crystal  symmetry  system  theory  result
CoNiGe2 (0 1 0)  Pmn2_1, no. 31  5.3 Å film  LDA  DOS near EF (about ±0.2 eV) 1.076 states/eV per atom
B6P5As  Cm, no. 8  -  PBEsol  formation energy -0.36 eV atom⁻¹
ordered SrZr0.5Ti0.5O3  Amm2, no. 38  -  PBEsol  unit cell dimension a 7.930 Å; lattice parameter b 5.724 Å; lattice parameter c 5.793 Å; density 5.183 g/cm^3; mean nearest-neighbour distance 2.056 Å; avg. distance from Zr to its 6 NNs 2.055 Å
ordered Ta0.5Nb0.5N  P-3m1, no. 164  -  MACE-MPA-0 (machine-learned potential)  average volume per atom 10.9 A^3/atom
SnGeSi4  Imm2, no. 44  -  PET-MAD-S 1.6 (machine-learned potential)  formation energy 0.06 eV atom⁻¹
SnAsSe3  -  freestanding sheet  PBE  VBM depth below vacuum 5.30 eV
Mn2AlB2 MAB phase  Cmmm  (100) surface, 5.7 Å film  PBEsol  mean nearest-neighbour distance 1.994 Å; distance between the top and bottom atomic planes of the slab 4.485 Å; minimum interatomic distance 1.731 Å
SnSi5C6  Cm, no. 8  P_C center (site 4 of 6), 1 in 12  PBE  energy of substitution 2.52 eV